Computed values

- hexagonal BaPt2In in P63/mmc, No. 194: DFT-HSE06 (remark: doubtful: it includes the strain energy of another functional's geometry) ΔHf -0.80 eV per atom
- PtNi2Ag3O6 in C2/m: PET-OMat-S (machine-learned potential) volume 12.7 Å³ per atom
- MgV4AlC2 in P-6m2: DFT-PBEsol electronic DOS in a window of about ±0.2 eV centered on the Fermi energy 0.583 states/eV per atom, shear modulus (VRH average) 107.9 GPa, VRH Young's modulus 260.1 GPa, C11 312.4 GPa, C12 61.37 GPa, C13 78.33 GPa
- trigonal Au3Ag7Sn in P3m1, No. 156, neutral gold on the silver site (AuAg) (next to 7 Ag, 2 Au and 2 Sn), 33-atom supercell, elemental reference states: PET-OMat-S (machine-learned potential) defect formation energy -0.14 eV
- ScPd2In2 in P-3m1, (0001) surface, 5.5 Å film: DFT-r2SCAN E_surf 1.02 J/m2
- L12 TaRh3 in Pm-3m, Cd substituting for Rh, 1 in 24: DFT-PBEsol electronic DOS in a window of about ±0.4 eV centered on the Fermi energy 0.603 states/eV per atom
- orthorhombic MgNb2S4 in Pnnm, No. 58: r²SCAN+SOC (remark: doubtful: it includes the strain energy of another functional's geometry) ΔHf -1.47 eV per atom
- tetragonal FeCu8(001) in I4/mmm, No. 139, 7.1 Å thick film: DFT-PBEsol (remark: not the ground state) net magnetic moment μ 0.34 Bohr magnetons per atom
- orthorhombic In4AlAsSb4 in Imm2, No. 44, germanium-for-antimony substitution (GeSb) (site 2 of 4), on 1 of 12 sublattice sites: DFT-r2SCAN energy of substitution 0.96 eV
- tetragonal VNbW2O10 in P4mm, No. 99, neutral native tungsten interstitial (W(i)), simulation box of 28 atoms: r²SCAN+rVV10 cell spin magnetic moment 2 Bohr magnetons, maximum site-projected spin moment 0.712 Bohr magnetons
- Sn4GeSSe9 in Cm, sheet, 2 layers: r²SCAN+D3(BJ) theoretical Eg^dir 0.726 eV
- trigonal TiSi4TaC6 in P3m1, No. 156, germanium-for-silicon substitution (GeSi) (site 1 of 4), on 1 of 16 sublattice sites: DFT-HSE06 electronic DOS in a window of about ±0.4 eV centered on the Fermi energy 0.137 states/eV per atom